First-principles data

Ca3AuSn2 in P4/mmm by optB86b-vdW (remark: doubtful: it includes the strain energy of another functional's geometry) => formation energy -0.75 eV per atom